Simulation summary

Within r2SCAN+rVV10, B2H6 on TiN(111) with surface NH groups at full coverage in the next nitrogen lattice positions (non-dissociative adsorption, θ = 1.08 nm⁻²) (remark: not checked against measurements; an idealized termination) is found to have an E_slab+ads − E_slab − E_ads,free of -0.30 eV. Ti(OMe)4 adsorbed on bare NiSi(010), in the setting Pnma, whose b is the shortest axis (coverage 0.89 per nm², intact) was studied in r2SCAN+rVV10 (remark: not checked against measurements; partly dissociated, with a bond stretched by over 18%; the thin slab distorts; counts from the monomer, though the vapour can be largely dimers; the surface is metastable, as it has a lower form), where its E_slab+ads − E_slab − E_ads,free equals -3.63 eV. Ir(EtCp)(cod) adsorbed on Ir(211) (cod: 1,5-cyclooctadiene) was studied in RPBE//rev-vdW-DF2 (remark: the same calculation in rev-vdW-DF2 missed its lab check), where its chemisorption or physisorption energy (negative if bound) equals -0.61 eV and its formation energy w.r.t. Ir(s) + CH4(g) + H2(g) equals 17.07 eV. Within optB88-vdW//rev-vdW-DF2, atomic Cl adsorbed on Si-terminated MnP-type RhSi(011) (axes b < a < c) (remark: the same calculation in rev-vdW-DF2 missed its lab check) is found to have a chemisorption or physisorption energy (negative if bound) of -3.63 eV and a formation energy w.r.t. HCl(g) + H2(g) of -1.43 eV. ClF3 bound to hydroxylated monoclinic ZrO2(-111), areal density of bridging OH 4.5/nm² (non-dissociative adsorption, θ = 0.75 nm⁻²) was studied in HSE06-D3//r2SCAN+rVV10 (remark: not checked against measurements; at best metastable, as a reacted form is lower in r2SCAN+rVV10), where its E_slab+ads − E_slab − E_ads,free equals -1.40 eV. Within RPBE-D3//r2SCAN+rVV10, B(NMe2)3 adsorbed on hydroxylated α-Al2O3(0001), with 15.3 bridging OH per nm² (non-dissociative adsorption, θ = 0.73 nm⁻²) (remark: not checked against measurements) is found to have an E_slab+ads − E_slab − E_ads,free of -0.79 eV. Within rev-vdW-DF2//r2SCAN+rVV10, trisilylamine adsorbed on amorphous SiO2 with 4.1 Si-CH3 per nm² (non-dissociative adsorption, θ = 0.69 nm⁻²) (remark: not checked against measurements; one small patch, and a learned potential made the glass) is found to have an E_slab+ads − E_slab − E_ads,free of -0.56 eV. N2 adsorbed on amorphous InGaZnO4 with 6.9 OH per nm² (coverage 0.86 per nm², intact) was studied in ωB97M-V//r2SCAN+rVV10 (remark: not checked against measurements; one small patch, and a learned potential made the glass; the surface is metastable, as it has a lower form), where its E_slab+ads − E_slab − E_ads,free equals -0.21 eV.